DFT results

r2SCAN+rVV10 gives MoOCl4 adsorbed on a full inhibitor layer of 3-hexyne (bound by hexyne → C6H9* + ½ H2; 3.3 per nm²), less one molecule per cell, on bare molybdenum(110) (simulation cell cross-section 1.54 nm²) a minimum interatomic distance between Cl of the adsorbed molecule and Mo of the substrate surface of 2.44 Å, a minimum interatomic distance between O of the adsorbed molecule and Mo of the substrate surface of 2.05 Å, a minimum adsorbate–surface Mo–Mo distance of 2.65 Å, a z-position of the precursor Mo relative to the top heavy atom of the undisturbed layer of -1.4 Å and a net Bader charge of the adsorbed molecule of -1.83 e.